DFT results

Compound; System; Method; Remark; ²H quadrupole coupling constant C_Q [MHz]; EFG tensor asymmetry
a-InGaZnO (In:Ga:Zn = 1:3:2); "H atom (neighbours Ga at 1.57 Å (which has 3 O), Zn at 1.93 Å (4 O); nearest O at 2.50 and 2.62 Å; H at 2.03 Å) at an O vacancy holding two H (charge 0; as two H on metals; the missing O was bonded to 2 Ga and 2 Zn; nearest metals Zn at 1.9 Å, Ga at 2.0 Å, Ga at 2.1 Å, Zn at 2.4 Å and Zn at 3.4 Å)"; HSE06 on r2SCAN geometries; "such values missed their lab check, which had only other elements; a learned potential made the glass"; 0.089; 0.10
a-In-Zn-O (cation ratio In:Zn = 2:1); "H atom (of a hydroxyl; nearest O at 0.991 and 1.71 Å; its O has In at 2.18 Å (which has 5 O), In at 2.22 Å (4 O), In at 2.59 Å (6 O)) at an O vacancy holding two H (charge +2; as one H on metal and a hydroxyl; the missing O was bonded to 4 In; nearest metals In at 1.9 Å, In at 2.4 Å, In at 2.5 Å, In at 2.9 Å and Zn at 3.5 Å)"; r2SCAN meta-GGA; "such values missed their lab check, which had only other elements; a learned potential made the glass"; 0.216; 0.09
amorphous Ga-Zn oxide (Ga:Zn = 1:2); "H atom (neighbours Ga at 1.58 Å (which has 3 O); nearest O at 2.58 and 2.62 Å) at an O vacancy holding one H (charge -1; as H on metal; the missing O was bonded to 1 Ga and 3 Zn; nearest metals Zn at 1.7 Å, Ga at 1.9 Å, Zn at 1.9 Å, Zn at 2.0 Å and Zn at 3.5 Å)"; HSE06 on r2SCAN geometries; "such values missed their lab check, which had only other elements; a learned potential made the glass; it may ionize in a larger cell; metals trap two of the electrons, and in HSE06 such forms are almost never as stable as charge +1"; 0.067; 0.05